Computed values

Pnnm OsP2(101) on P63/mmc CuAlO2(10-10)
functional: r²SCAN+rVV10
work of separation (WoS): 0.930 J/m²
shortest film–substrate distance: 1.70 Å
interfacial dipole energy: 0.969 eV

Al(111) on a ZrC(100) substrate
functional: r²SCAN+rVV10
work of separation (WoS): 2.15 J/m²
shortest film–substrate distance: 2.05 Å
V_CPD: -0.0492 eV

SbI3(0001) on a Sb2Te2Se(0001) substrate
functional: r²SCAN+rVV10
work of separation (WoS): 0.261 J/m²
shortest film–substrate distance: 4.06 Å
interfacial dipole energy: -0.0230 eV

P-6m2 MoP(10-10) on Ia-3 Sc2O3(100)
functional: r²SCAN+rVV10
remark: this method failed a lab check: work of separation
work of separation (WoS): 1.28 J/m²